A vacancy of In next to interstitial H in zinc-blende InP [F-43m] (charge -2, atom: P with 1 H at 1.42 Å and 3 In at 2.56 Å, 1.4 Å from the defect) was studied in HSE06 ΔSCF on r²SCAN geometries (remark: such values missed their lab check, which had only other elements; one k-point can split like atoms by about 0.3 eV), where its P 2p binding energy shift with respect to the pristine bulk equals 0.00 eV. Within r²SCAN ΔSCF, P on Si's site next to interstitial H in β-Si3N4 [P63/m] (charge -2, atom: P with 2 N at 1.79 to 1.81 Å and 1 Si at 2.23 Å, part of the defect) (remark: such values missed their lab check, which had only other elements) is found to have a P 2p core-level binding energy shift relative to substitutional P on the Si site in charge state +1 of -6.49 eV, a P 2p BE shift due to initial-state effects, relative to the P-on-Si defect at q = +1 of -6.21 eV and a P 2p XPS shift due to final-state effects (referenced to phosphorus substituting for silicon in the +1 charge state) of -0.28 eV. The Hᵢ–P_{Si} complex in orthorhombic disilicon dinitride oxide [#36] (charge 0, atom: P with 1 H at 1.42 Å, 1 O at 1.61 Å and 3 N at 1.69 to 1.89 Å, part of the defect) was studied in PBEsol ΔSCF on r²SCAN geometries (remark: such values missed their lab check, which had only other elements), where its P 2p core-level binding energy shift relative to substitutional P on the Si site in charge state +1 equals -1.76 eV. The Fᵢ–P_{N} complex in wurtzite gallium mononitride (charge -1, atom: P with 4 Ga at 2.15 to 2.25 Å and 1 F at 2.37 Å, part of the defect) was studied in HSE06 ΔSCF on r²SCAN geometries (remark: such values missed their lab check, which had only other elements), where its P 2p core-level binding energy shift relative to substitutional P on the Ga site in charge state +2 equals -6.89 eV.